Task: estimate the HSE result for Ga2Ti6O in Fm-3m.
Answer: bulk modulus B0 151 GPa

Task: estimate the HSE result for Ga3LiCa in I-4m2 (same cell size and shape as CaZnGa3).
Answer: bulk modulus B0 52 GPa

Q: What does PET-OMAD-S (machine-learned potential) give for AuHgTa6 in P4/mmm?
A: The bulk modulus B0 is 187 GPa.

Task: estimate the r²SCAN result for MgHg3Se3Te in P3m1.
Answer: bulk modulus B0 46 GPa